## BN in F-43m, recoiling N atom, bonded to 4 B, 184-atom cell at 0 K, kicked along [0.32 -0.48 1], 26° from pointing at a bonded neighbour, on a line that passes 0.6 Å from the N atom 4.4 Å ahead
r2SCAN molecular dynamics results
farthest excursion of the struck atom (after a recoil of 51.4 eV): 3.25 Å
farthest excursion of the struck atom (after a recoil of 56.3 eV): 3.43 Å
farthest excursion of the struck atom (after a recoil of 61.6 eV): 3.75 Å

## CSi in P6₃mc, carbon recoil atom, 4H stacking, 192-atom box at 0 K, recoil from one of the crystallographically distinct sites, bound to 4 silicon atoms, knock-on direction tilted about 3° from [0001] and 68° from aiming at a bonded neighbour, with the Si atom 3.1 Å ahead lying 0.2 Å off the recoil line
r2SCAN molecular dynamics results
farthest excursion of the struck atom (after a recoil of 35.7 eV): 2.09 Å
farthest excursion of the struck atom (after a recoil of 42.8 eV): 2.16 Å
farthest excursion of the struck atom (after a recoil of 51.4 eV): 2.22 Å
farthest excursion of the struck atom (after a recoil of 61.6 eV): 2.28 Å
farthest excursion of the struck atom (after a recoil of 74 eV): 2.34 Å
farthest excursion of the struck atom (after a recoil of 88.7 eV): 2.65 Å

## InP in F-43m, phosphorus recoil atom, PKA coordinated by 4 In, 144-atom supercell, 0 K, recoil direction [0.17 -1 0.01], 48° from the direction to a bonded neighbor, impact parameter 1.7 Å with the In atom 4.6 Å ahead
r2SCAN molecular dynamics results
farthest excursion of the struck atom (after a recoil of 17.2 eV): 8.33 Å

## Al2O3, recoiling Al atom, corundum structure, bonded to 6 O, 190-atom cell at 0 K, kicked about 3° off [0001], 46° from pointing at a bonded neighbour, on a line that passes 0.1 Å from the Al atom 2.6 Å ahead
r2SCAN molecular dynamics results
farthest excursion of the struck atom (after a recoil of 39.1 eV): 1.59 Å

## AlSb in F-43m, antimony recoil atom, 144-atom cell, T = 0 K, struck atom bound to 4 Al atoms, initial momentum tilted about 3° from [111] and 68° from the direction of a bonding partner, Al atom 4.6 Å forward along the recoil axis at a lateral offset of 2.3 Å
r2SCAN molecular dynamics results
farthest excursion of the struck atom (after a recoil of 6.91 eV): 2.35 Å
farthest excursion of the struck atom (after a recoil of 8.29 eV): 2.62 Å
farthest excursion of the struck atom (after a recoil of 9.95 eV): 2.96 Å
farthest excursion of the struck atom (after a recoil of 11.9 eV): 3.60 Å
farthest excursion of the struck atom (after a recoil of 13.1 eV): 5.56 Å
farthest excursion of the struck atom (after a recoil of 14.3 eV): 5.89 Å

## GaSb in F-43m, recoiling Sb atom, bonded to 4 Ga, 144-atom cell at 0 K, kicked about 3° off [110], 33° from pointing at a bonded neighbour, on a line that passes 0.2 Å from the Sb atom 4.3 Å ahead
r2SCAN molecular dynamics results
farthest excursion of the struck atom (after a recoil of 17.2 eV): 3.29 Å